{"compound": "monoclinic Na₃ErSb₂Te₆", "space_group": "C2/m", "method": "r2SCAN+rVV10", "volume per atom [A^3/atom]": 31.0}
{"compound": "Cu2SnTe3", "space_group": "Imm2", "method": "r2SCAN+rVV10", "volume per atom [A^3/atom]": 28.2}
{"compound": "Rb4PaU3S12", "space_group": "Im-3m", "method": "r2SCAN+rVV10", "volume per atom [A^3/atom]": 28.1}
{"compound": "tetragonal YPdAuSi₂", "space_group": "I4̄m2", "method": "DFT (r2SCAN)", "volume per atom [A^3/atom]": 17.6}